Computed values

We ran r2SCAN shifted to the HSE06 gap on InWO4F in C2/m and found that its energy at which direct absorption first reaches 1 per micrometre is 6.27 eV, its calculated absorption edge offset above Eg is 0.15 eV, its energy at which direct absorption first reaches 10 per micrometre is 6.36 eV, its direct contribution to the absorption coefficient at 589 nm is 0.00 per μm and its theoretical maximum power conversion efficiency of a 0.5 μm thick solar cell from direct absorption is 0.0 %.

We ran r2SCAN+rVV10 on AuAlS2 in Cmme and found that its hole density-of-states effective mass is 2.5 m_0, its valence-band effective DOS at 300 K is 1e+20 per cm³ and its energy separation between the two highest valence bands is 0.20 eV.

When K4Br2ClF in Imma is calculated with r2SCAN+rVV10, the fluorine 2p occupation number per atom is 5.8 and the occupied F 2p band center relative to the valence band maximum is -1.67 eV.

When InSiAs in Imm2 is calculated with r2SCAN+rVV10, the average net Bader charge per In atom is 0.69 e, the average net Bader charge per Si atom is 0.27 e and the average net Bader charge per As atom is -0.96 e.

When AgPtF5 in C2/c is calculated with r2SCAN shifted to the HSE06 gap, the refractive index n for 589 nm light polarised at 10° to the c axis is 1.71, the refractive index n along [010] at λ = 589 nm is 1.88 and the real part of the refractive index at 589 nm with the electric field 47° off the a axis is 2.06.

When Ag2HgGeTe2S2 in Fmm2 is calculated with r2SCAN+rVV10, the average volume of silver atoms by Bader partitioning is 23.2 Å^3, the average volume of mercury atoms by Bader partitioning is 28.1 Å^3, the average volume of germanium atoms by Bader partitioning is 16.7 Å^3, the average volume of tellurium atoms by Bader partitioning is 36.3 Å^3 and the average volume of sulfur atoms by Bader partitioning is 26.5 Å^3.

When Cs4CaSn3Se9 in R3 is calculated with r2SCAN+rVV10, the average net Bader charge per Cs atom is 0.80 e, the average net Bader charge per Ca atom is 1.52 e, the average net Bader charge per Sn atom is 1.25 e and the average net Bader charge per Se atom is -0.94 e.

We ran r2SCAN+rVV10 on SnAtBr in Pnma and found that its average volume of tin atoms by Bader partitioning is 26.0 Å^3, its average volume of astatine atoms by Bader partitioning is 47.1 Å^3 and its average volume of bromine atoms by Bader partitioning is 33.2 Å^3.